Simulation summary

Within RPBE, Si substituting for Ti at the coincidence interface of C54 TiSi2(001) with bcc Ta(110) (one antisite atom per 1.18 nm², matched at 6:15 surface cells, rotated by 10.7°, Ta strained by 1.6% and 0.2%, with a the shortest axis and c the longest) (remark: not checked against measurements; an idealized interface, with no sites tried inside the Ta) is found to have a segregation energy from a substitutional site in bulk TiSi2 (negative if bound) (most stable site) of -2.99 eV.
Within RPBE//rev-vdW-DF2, the reaction Ti(HBr)N* → TiN* + HBr* on N/Ti-terminated TiN(100) (remark: freeing the products takes more than this barrier; only an estimate, as no saddle converged; a reactant or product has no intact minimum) is found to have an activation barrier from the adsorbed reactant of 0.29 eV.